{"formula": "amorphous InGaZnO4", "case": "In atom (bonded to 6 O; 3.28 Å from the defect) at interstitial H (charge -1; as a hydroxyl; nearest metals Ga at 2.5 Å, Ga at 2.5 Å, Zn at 2.6 Å, Zn at 3.0 Å and In at 3.3 Å)", "xc": "HSE06 on r2SCAN geometries", "remark": "such values missed their lab check, which had only other elements; a learned potential made the glass; it may ionize in a larger cell; metals trap two of the electrons, and in HSE06 such forms are almost never as stable as charge +1; includes a lasting rearrangement of the glass", "quadrupole coupling C_Q of ¹¹⁵In [MHz]": -219}
{"formula": "amorphous In2O3 (a-In2O3)", "case": "In atom (bonded to 5 O at 2.06 to 2.31 Å), quenched structure 4, no defects", "xc": "LAK on r2SCAN geometries", "remark": "such values missed their lab check, which had only other elements; a learned potential made the glass", "quadrupole coupling C_Q of ¹¹⁵In [MHz]": -173}